formula	symmetry	system	functional	result
VMoPt14	P4/mmm	neutral H interstitial, 32-atom cell	DFT-PBEsol	density of states within about 0.4 eV of the Fermi level 0.955 states/eV per atom; spin polarisation near the Fermi level 4.98 %; net spin moment of the cell 0.517 μB; largest spin moment on one atom 0.362 μB
Mg3Pt3Zn2	P63/mcm	-	DFT-r2SCAN	density of states within about 0.4 eV of the Fermi level 0.324 states/eV per atom